crystal  symmetry  case  functional  remark  E(pair) − E(isolated defects) [eV]
Zr7TiCo4  C2/m  close pair  rev-vdW-DF2  doubtful: it includes the strain energy of another functional's geometry  -0.055
triclinic P2Sb12Se14Te7  #1  closely spaced dopants  HSEsol+SOC  doubtful: it includes the strain energy of another functional's geometry  0.051
triclinic As2Ga5P2Sb2Sn  #1  closely spaced dopants  MACE-MPA-0 (machine-learned potential)  -  -0.037
monoclinic CNb4O8Sr2Ta  #5  distant dopant pair  DFT (r2SCAN)  doubtful  0.200
orthorhombic CaPd7Ta8  #38  distant dopant pair  PET-OMat-S (machine-learned potential)  -  -0.253
monoclinic AlCd4S12Zn7  #8  closely spaced dopants  DFT (LDA)  doubtful: it includes the strain energy of another functional's geometry  0.143
monoclinic In7NiSe8  #8  distant dopant pair  optPBE-vdW  doubtful: it includes the strain energy of another functional's geometry  -0.104
monoclinic AsMoNb5P7Ta2  #8  closely spaced dopants  DFT (r2SCAN)  -  0.046
Ba4Mg2AsO5  P1  far pair  DFT (r2SCAN)  -  -3.150
triclinic As5Ga8Sb2Se  #1  closely spaced dopants  PET-OMat-S (machine-learned potential)  -  0.312
orthorhombic Ba12P2Sr3Te13  #42  closely spaced dopants  SevenNet-0 (machine-learned potential)  -  0.125
Mg7AlPt4  C2/m  close pair  DFT (PBEsol)  doubtful  -0.084
triclinic Al5As2Sb4Si  #1  closely spaced dopants  r2SCAN+rVV10  doubtful: it includes the strain energy of another functional's geometry  0.024
tetragonal Al5Fe8Ge2Zn  #107  pair arrangement: intermediate  DFT (r2SCAN)  doubtful: the cells may be in different spin or electronic states, so their differences needn't come from the stated change  0.589
Ti2TaNbAl10Hg2  Pmm2  close pair  optB88-vdW  doubtful: it includes the strain energy of another functional's geometry  -0.831
YMgZn11  C2/m  middle pair  vdW-DF  doubtful: it includes the strain energy of another functional's geometry  -0.040
triclinic Ag2Ga2IMg2Se5  #1  closely spaced dopants  DFT (LDA)  doubtful: it includes the strain energy of another functional's geometry  -0.322
rhombohedral CuN9Ta8  #160  closely spaced dopants  PET-OMAD-S (machine-learned potential)  -  -0.813
triclinic As9BiIn8  #1  closely spaced dopants  DFT (r2SCAN)  doubtful  0.016
La6In2Au10Ag3Ga9  C2  close pair  HSE03  doubtful: it includes the strain energy of another functional's geometry  0.149
triclinic AlCo7Si8  #1  closely spaced dopants  DFT (PBEsol)  -  0.151
Mg7ReC12  C2/m  close pair  DFT (PBEsol)  -  -0.705
triclinic As3Cd6P9Si5Sn  #1  pair arrangement: intermediate  SevenNet-0 (machine-learned potential)  -  -0.051
monoclinic Cu5Ga6ScSi  #8  closely spaced dopants  DFT (PBEsol)  doubtful: the reference from which the result counts may be unsound  0.062
triclinic As14Be2Te19  #1  closely spaced dopants  r2SCAN+D3(BJ)-ATM+SOC  doubtful: it includes the strain energy of another functional's geometry  -2.062
trigonal Ge6NbSc9  #162  distant dopant pair  DFT (r2SCAN)  -  -0.318
monoclinic As8P3SbTa6  #8  pair arrangement: intermediate  DFT (PBEsol)  doubtful: the reference from which the result counts may be unsound  -0.089
cubic Al8Co7Ti  #227  distant dopant pair  r2SCAN+rVV10  doubtful: the reference from which the result counts may be unsound  0.826
Al7SiP6As2  Imm2  middle pair  SCAN+rVV10  doubtful: it includes the strain energy of another functional's geometry  0.008
triclinic Hf11O3W  #1  closely spaced dopants  DFT (PBEsol)  doubtful: the reference from which the result counts may be unsound  -0.462
triclinic RuSi11Ti6  #1  pair arrangement: intermediate  PET-MAD-S 1.6 (machine-learned potential)  -  -0.409
SnPd7Te8  Cm  far pair  DFT (r2SCAN)  doubtful  0.085